{"formula": "Ni2PtCo3FeMn", "sg": "P2/m, no. 10", "xc": "PBEsol", "density of states within about 0.2 eV of the Fermi level [states/eV per atom]": 1.132, "spin polarisation near the Fermi level [%]": -14.04, "largest spin moment on one atom [μB]": 2.932}
{"formula": "CsCl-type LaSb", "sg": "Pm-3m, no. 221", "xc": "AM05+SOC", "density of states within about 0.2 eV of the Fermi level [states/eV per atom]": 0.802, "mean Fermi velocity [10⁵ m/s]": 2.965}
{"formula": "SnNi2Pd", "sg": "P4/mmm, no. 123", "xc": "v2-sregTM", "density of states within about 0.2 eV of the Fermi level [states/eV per atom]": 0.595, "mean Fermi velocity [10⁵ m/s]": 1.732}
{"formula": "TaNb4TiC3", "sg": "Cm", "xc": "r2SCAN", "density of states within about 0.2 eV of the Fermi level [states/eV per atom]": 0.308}